First-principles data

[HSE] rutile tin dioxide, Ta replacing Sn complexed with Zn replacing Sn (Ta(Sn)–Zn(Sn)), charge 0, spin 1/2, about Cs symmetry, nucleus: Sn with 6 O at 2.05 to 2.08 Å, 4.8 Å from the atom with the most spin, mean of 2 alike (remark: the isotropic part lacks core polarization): isotropic ¹¹⁹Sn hyperfine coupling a = 12.3 MHz, axial ¹¹⁹Sn hyperfine coupling b (A∥ = a + 2b) = -0.81 MHz
[r2SCAN on HSE06 geometries] m-hafnia, Sn replacing Hf complexed with Sn replacing Hf (Sn(Hf)–Sn(Hf)), charge -1, spin 1/2, about C1 symmetry, nucleus: Sn with 6 O at 2.06 to 2.43 Å, part of the defect and with the most spin (remark: this charge is never the stable one; the isotropic part lacks core polarization): isotropic ¹¹⁹Sn hyperfine coupling a = -25720 MHz, axial ¹¹⁹Sn hyperfine coupling b (A∥ = a + 2b) = -74.6 MHz